DFT results

r²SCAN gives Mn substituting for Ir at the coincidence interface of IrAl(110) with Ta-terminated WC-type TaN(0001) (one solute atom per 1.14 nm², matched at 9:16 surface cells, rotated by 5.9°, TaN strained by -0.4% and -4.2%) (remark: not checked against measurements; an idealized interface, with no sites tried inside the TaN; the host has moments that may be an artifact; the conductor would break within itself first) a free-surface segregation energy from a substitutional site in bulk IrAl (negative if bound) (solute on the IrAl fracture surface) of -0.35 eV.